Computed values

r2SCAN+rVV10 gives CrB4 (Immm) (+1.6% biaxial strain in the (001) plane, other dimensions held) a density of electronic states g(E) within roughly 0.2 eV on either side of the Fermi level of 0.121 states/eV per atom, an energy difference ΔE with respect to the unstrained lattice of 7.650 meV atom⁻¹ and an average in-plane stress (σxx + σyy)/2 (tensile > 0) of 10.05 GPa.
PBEsol predicts that SrAlF₆ (strontium aluminum fluoride) (Fm3̄m) (+3.6% biaxial strain in the (001) plane) has a density of electronic states g(E) within roughly 0.2 eV on either side of the Fermi level of 1.732 states/eV per atom, an energy difference ΔE with respect to the unstrained lattice of 17.09 meV atom⁻¹ and an average in-plane stress (σxx + σyy)/2 (tensile > 0) of 3.580 GPa.